DFT results

- h-BN (P63/mmc), interstitial Fe, in the growth that favours it most, with chemical potentials relative to the elements of 0 eV for Fe: r2SCAN+rVV10 with HSE06 band edges (remark: a lower state may be missing; the defect may not keep this charge in a larger cell; not checked against measurements) formation energy at the VBM for charge state -2 15.11 eV